Simulation summary

monoclinic GeN₄Sn₂ [P2₁/m], shear strain of +1.8% between the [100] and [010] directions by r²SCANh → calculated band gap 1.7 eV